| Formula | Space group | Case | Functional | Remark | Result |
|---|---|---|---|---|---|
| TaNb₅As₂P₄ | P1 | Zr on the Ta site, 1 in 4 | r2SCAN | - | lattice constant a 3.383 Å; lattice constant b 3.384 Å; lattice constant c 17.54 Å; mean distance from the doped site to its 6 nearest neighbours 2.612 Å; change in volume per atom 0.750 % |
| CsK₂Br₃ | Immm | (010)-oriented surface, 3.4 Å film | r2SCAN | - | electron affinity 0.99 eV |
| TiMoCN | P3̄m1 | - | PBEsol | - | density of states within about 0.4 eV of the Fermi level 0.483 states/eV per atom |
| Fr₂Zn₂Te₃ | C2/m | (010)-oriented surface, 4.5 Å film | HSE06 | doubtful: the cells may differ in a second way, such as a distortion that only some of them made, so their differences needn't come from the stated change | surface energy 0.12 J/m2 |
| L12 Pt₃Sn | Pm3̄m | Ca on the Sn site, 1 in 8 | r2SCAN+SOC | - | substitution energy -1.15 eV |
| Ni₇AgB₄ | Imma | middle pair | SCAN+rVV10 | - | density of states within about 0.4 eV of the Fermi level 0.565 states/eV per atom |
| Ag2Cu3AuI8 | C2 | - | SevenNet-l3i5 (machine-learned potential) | - | energy of formation -0.28 eV/atom |
| TlCuPSe₃ | P2₁/c | Mg on the Tl site, 1 in 8 | BEEF-vdW | doubtful: it includes the strain energy of another functional's geometry | substitution energy 0.92 eV |
| Ti2NbMo3N6 | R3 | Zr substituting for Ti (site 1 of 2), 1 in 8 | r2SCAN | - | lattice constant a 4.978 Å; lattice constant c 16.94 Å; mean distance from the doped site to its 6 nearest neighbours 2.228 Å; change in volume per atom 1.126 % |
| ScRhCoSi2 | I-4m2 | neutral Si-on-Co antisite, 25-atom cell, from the pure elements | r2SCAN | - | defect formation energy 1.40 eV |
| Ru₃PtAl₄ | Pmmm | - | r2SCAN | - | lattice constant a 3.039 Å; lattice constant b 4.198 Å; lattice constant c 8.421 Å |
| WMoTe4 | Cmm2 | sheet, 3 layers | rev-vdW-DF2 | - | ionization energy 4.83 eV |
| SrNiCuSi | P6̄m2 | (112̄0)-oriented surface, 4.0 Å film | PBEsol | doubtful | density of states within about 0.2 eV of the Fermi level 0.885 states/eV per atom |
| Ti₅Ru₄Al | P4/mmm | neutral missing Al atom, 40-atom cell, from the pure elements | SG4 | doubtful: it includes the strain energy of another functional's geometry | defect formation energy 2.03 eV |
| Mo₃ReS₅Se₃ | Cm | neutral missing S atom (site 1 of 5), 24-atom cell | GFN1-xTB (tight binding) | doubtful: it relaxed to a cell whose proportions differ from the given one's by over 8% | density of states within about 0.4 eV of the Fermi level 0.408 states/eV per atom |
| Sr₄BiSbBr₂ | P2₁/m | - | HSE06 | - | volume 37.8 Å³/atom |
| Sc₂TiRh₅B₂ | P4/mbm | Se on the B site, 1 in 8 | BLYP | - | density of states within about 0.4 eV of the Fermi level 0.383 states/eV per atom |
| V₂Ti₂O₇ | C2/m | - | r2SCAN | - | shortest distance between two atoms 1.771 Å |
| MgZrRh | Pnma | (100) surface, 11.1 Å film | r2SCAN | - | mean distance to the nearest neighbour 2.596 Å; distance between the film's outermost nuclei 10.35 Å; shortest distance between two atoms 2.439 Å |
| LaRhPd2Al4 | R-3m | neutral La vacancy, 32-atom cell | r2SCAN | - | density of states within about 0.4 eV of the Fermi level 0.423 states/eV per atom |
| YSnSe2O | Cmme | - | rVV10 | - | density of states within about 0.4 eV of the Fermi level 0.223 states/eV per atom |
| Ti₂Ni₃Si₄ | Cmce | - | PBEsol | without LO-TO splitting | top optical phonon 497 cm-1 |
| MgMnVP₂O₈F₂ | P1̄ | neutral missing P atom, 30-atom cell | r2SCAN | doubtful: the result may have an error that comes from the set-up or the analysis | largest spin moment on one atom 3.053 μB |
| Mg₂Pd₄In₃ | P3̄m1 | - | SevenNet-0 (machine-learned potential) | without LO-TO splitting | top optical phonon 209 cm-1 |